compound  symmetry  system  functional  remark  result
WRh2Cu(100)  I4/mmm  3.9 Å film  r2SCAN+SOC  -  calculated bandgap 0.00 eV
In4Al3As4Sb3  Cm  neutral In vacancy (next to 3 As and 1 Sb), 42-atom cell, from the pure elements  r2SCAN  doubtful  ΔEf 2.00 eV
MgC2  P42/mnm  germanium incorporated on the magnesium sublattice (Ge_Mg), 1 in 16  PET-OMat-S (machine-learned potential)  -  ΔE_sub 3.80 eV
CoCuAl2  Fm-3m  -  r2SCAN  -  unit cell dimension a 5.778 Å; crystallographic density Dx 6.077 g cm⁻³; mean NN distance 2.502 Å; minimum interatomic distance 2.502 Å
Sc3CoAu2  P4/mmm  Zn substituting for Au, 25% Zn  PBEsol+DMFT  -  largest persistent d-electron local moment in the paramagnet 0.400 μB; largest instantaneous d-shell magnetic moment 1.465 μB
TiNbPdZn  P4mm  neutral antisite palladium on the niobium sublattice (Pd_Nb), 32-atom cell, from the pure elements  PBEsol  -  ΔEf -0.49 eV
Sc5CSe4  I4/m  neutral Sc vacancy (6-fold site), 30-atom cell  HSE06  -  near-Fermi-level density of states (DOS, window half-width ≈ 0.4 eV) 0.337 states/eV per atom
Cu4Al  P21/m  (010) surface, 8.3 Å film  r2SCAN  -  near-Fermi-level density of states (DOS, window half-width ≈ 0.2 eV) 0.339 states/eV per atom